DFT results

| Crystal | Theory | Result |
|---|---|---|
| adsorbed SiH2SiH2 on the Mo–Si-terminated t-MoSi2(110) surface (t = tetragonal) | rev-vdW-DF2 | shortest bond from adsorbate Si to surface Si 2.36 Å; shortest bond from adsorbate Si to surface Mo 2.56 Å; shortest bond from adsorbate H to surface Mo 1.85 Å; longest Si-H bond length within the adsorbate 1.71 Å; Si-Si bond length within the adsorbate 2.36 Å |
| adsorbed SiN(CH3)2 on Si-terminated NbSi2(10-12) | rev-vdW-DF2 | shortest bond from adsorbate Si to surface Si 2.52 Å; shortest bond from adsorbate Si to surface Nb 2.60 Å; C-N bond length within the adsorbate 1.46 Å; N-Si bond length within the adsorbate 1.71 Å |